Compound; Space group; Functional; Bulk modulus K [GPa]
tetragonal Hg₅SeTe₄; No. 82; PET-MAD-S 1.6 (machine-learned potential); 40
orthorhombic Cd₄S₂SeTe; No. 38; PET-OMat-S (machine-learned potential); 44
orthorhombic Mn₂SeSO₈; No. 38; SevenNet-l3i5 (machine-learned potential); 53
Mg6RhAg; I4/mmm; PET-OMat-S (machine-learned potential); 51
monoclinic aluminium niobate (AlNbO₄); No. 13; DFT-PBEsol; 209
rhombohedral cadmium zinc oxide CdZn₃O₄; No. 166; DFT-PBEsol; 175
rhombohedral Ni-Cu-Sn compound NiCuSn₆; No. 148; DFT (r2SCAN); 67
Cs2CuMnCl6; I4/mmm; SevenNet-0 (machine-learned potential); 16